| formula | symmetry | method | E(VB) − E(VB−1) [eV] |
|---|---|---|---|
| rhombohedral LaRbSe2 | R-3m, No. 166 | r2SCAN+rVV10 | 0.00 |
| monoclinic Cu2S3Ti | Cc, No. 9 | r2SCAN meta-GGA | 0.18 |
| orthorhombic ordered RbBr0.25Cl0.75 | Cmmm, No. 65 | r2SCAN+rVV10 | 0.01 |
| scheelite F4LiY | - | r2SCAN meta-GGA | 0.00 |
| trigonal AlCl6KMg | P-31c, No. 163 | r2SCAN+rVV10 | 0.00 |
| double perovskite Ca2LuO6Ta | - | r2SCAN meta-GGA | 0.00 |
| monoclinic C8H12Li2N2O13 | P21/m, No. 11 | r2SCAN+rVV10 | 0.00 |
| C16H8Br2N2 | Cc | r2SCAN+rVV10 | 0.04 |
| monoclinic CsS2SeSiTl | C2/m, No. 12 | r2SCAN+rVV10 | 0.02 |
| C18H18S4 | P21/c | r2SCAN+rVV10 | 0.00 |
| SrPaO2N | I4/mcm | r2SCAN meta-GGA | 1.16 |
| Rb3La2DySe6 | C2/m | r2SCAN+rVV10 | 0.00 |
| tetragonal Bi2O2Te | I4/mmm, No. 139 | r2SCAN meta-GGA | 1.14 |
| monoclinic Cs2Li2P2S6 | C2/m, No. 12 | r2SCAN+rVV10 | 0.19 |
| trigonal Br6LiScSr | P-31c, No. 163 | r2SCAN+rVV10 | 0.00 |
| tetragonal Bi2Ca2CsK | P4mm, No. 99 | r2SCAN+rVV10 | 0.00 |
| W2O3(PO4)2 | P21/m | r2SCAN meta-GGA | 0.00 |
| tetragonal O4PtSr2 | I41/acd, No. 142 | r2SCAN meta-GGA | 0.00 |
| Zn(N3)2 | P21/c | r2SCAN+rVV10 | 0.00 |
| SrMgSnSe4 | Fdd2 | r2SCAN+rVV10 | 0.00 |
| monoclinic C6H6BClO2 | P21/c, No. 14 | r2SCAN+rVV10 | 0.00 |
| monoclinic Cl2F4SnTl2 | C2/m, No. 12 | r2SCAN+rVV10 | 0.15 |
| tetragonal AgCuO4S | I-4, No. 82 | r2SCAN meta-GGA | 0.93 |
| rhombohedral AcO6RhSr3 | R-3c, No. 167 | r2SCAN meta-GGA | 0.03 |